Tl2Pb2S3 (space group C2/m, No. 12), (001) plane strained biaxially by -2%; r2SCAN+rVV10; distance from thallium to the furthest atom in its first coordination sphere 3.264 angstrom; lattice strain perpendicular to the (001) planes 1.876 %
Tl3NbO4 (space group Imm2), at 4 GPa; DFT-r2SCAN; distance from thallium to the furthest atom in its first coordination sphere 2.696 angstrom; relative change in volume ΔV/V_0 -11.23 %
K2TlCl3 (space group Immm, No. 71), (100) plane strained biaxially by +1.5%; DFT-HSE06; distance from thallium to the furthest atom in its first coordination sphere 3.258 angstrom; lattice strain perpendicular to the (100) planes -1.253 %
Na2LiTlI4 (space group Cmmm), -1% biaxial strain in the (010) plane; DFT-r2SCAN; distance from thallium to the furthest atom in its first coordination sphere 3.455 angstrom; lattice strain perpendicular to the (010) planes 0.596 %
KTlTeSe4 (space group Cm, No. 8), (001) plane strained biaxially by +0.8%; DFT-r2SCAN; distance from thallium to the furthest atom in its first coordination sphere 3.910 angstrom; lattice strain perpendicular to the (001) planes -0.616 %
KTlSeS (space group Ima2, No. 46); DFT-r2SCAN; distance from thallium to the furthest atom in its first coordination sphere 2.687 angstrom
Tl2HSBr (space group P2_1/m, No. 11), uniaxial [100] strain of +2%; DFT-r2SCAN; distance from thallium to the furthest atom in its first coordination sphere 3.714 angstrom
LiTlCl2 (space group Cmcm), -3% biaxial strain in the (010) plane; DFT-r2SCAN; distance from thallium to the furthest atom in its first coordination sphere 3.277 angstrom; lattice strain perpendicular to the (010) planes 3.154 %